First-principles data

GFN1-xTB (tight binding) run on Si₄CGe₃ (Amm2), neutral H interstitial defect (Hᵢ), 32-atom supercell (remark: doubtful: the average over energy may be far from the value at the Fermi level itself, and can even change the other way) finished: density of states within about 0.4 eV of the Fermi level = 0.173 states/eV per atom
PBE+D3(BJ) run on Mo₂WTaS₈ (P6̄m2) (remark: doubtful) finished: density of states within about 0.4 eV of the Fermi level = 0.174 states/eV per atom
r2SCAN+D3(BJ) run on alpha-tin monoxide (P4/nmm), Sn-site Sb (SbSn), 12.5% Sb doping finished: density of states within about 0.4 eV of the Fermi level = 0.104 states/eV per atom
PW91 run on NaCl-type hafnium carbide, Hf-site Zr (ZrHf), site fraction 1/16 (remark: doubtful) finished: density of states within about 0.4 eV of the Fermi level = 0.140 states/eV per atom
DFT (PBEsol) run on TiZrHf₂N₄ (C2/m), neutral Ti-on-Zr antisite defect (TiZr), 32-atom supercell (remark: doubtful: it relaxed to a cell whose proportions differ from the given one's by over 8%) finished: density of states within about 0.4 eV of the Fermi level = 0.378 states/eV per atom
r2SCAN meta-GGA run on ordered ZrAs₁.₅P₀.₅ (Pm), Zr-site Hf (HfZr) (site 4 of 4), 6.25% Hf doping finished: density of states within about 0.4 eV of the Fermi level = 0.158 states/eV per atom
DFT (PBEsol) run on marcasite iron ditelluride, neutral O interstitial defect (Oᵢ), 24-atom supercell finished: density of states within about 0.4 eV of the Fermi level = 0.349 states/eV per atom
r2SCAN meta-GGA run on TiTa2NbC4 (Cmmm), B substituting for C (next to 1 Nb, 4 Ta and 1 Ti), 6.25% B finished: density of states within about 0.4 eV of the Fermi level = 0.302 states/eV per atom
WC run on ZnPt₃S₄O₂ (Amm2) finished: density of states within about 0.4 eV of the Fermi level = 0.182 states/eV per atom
PW91 run on Sc₂PCl₃ (P4/mmm), Cl-site S (SCl) (4-fold site), 16.7% S doping (remark: doubtful) finished: density of states within about 0.4 eV of the Fermi level = 0.321 states/eV per atom
optB88-vdW run on MoSeTe (Pm) finished: density of states within about 0.4 eV of the Fermi level = 0.349 states/eV per atom
DFT (PBEsol) run on Zr₂CN (P4/mmm), neutral vacant Zr site (VZr) (next to 4 C and 2 N), 32-atom supercell finished: density of states within about 0.4 eV of the Fermi level = 0.239 states/eV per atom
DFT (PBE) run on Hf2ZrNbO8 (Amm2) (remark: doubtful) finished: density of states within about 0.4 eV of the Fermi level = 0.303 states/eV per atom
AM05 run on C15 CaPt2 (Fd-3m), Zn substituting for Pt, 1 in 16 finished: density of states within about 0.4 eV of the Fermi level = 0.550 states/eV per atom
BLYP run on CaCu5-type lanthanum pentanickel (P6/mmm), La-site Ba (BaLa), 25% Ba doping finished: density of states within about 0.4 eV of the Fermi level = 1.127 states/eV per atom, spin polarisation near the Fermi level = -39.31 %, net spin moment of the cell = 6.343 μB, largest spin moment on one atom = 0.371 μB
DFT (PBEsol) run on Mg6CuSb (Amm2) finished: density of states within about 0.4 eV of the Fermi level = 0.352 states/eV per atom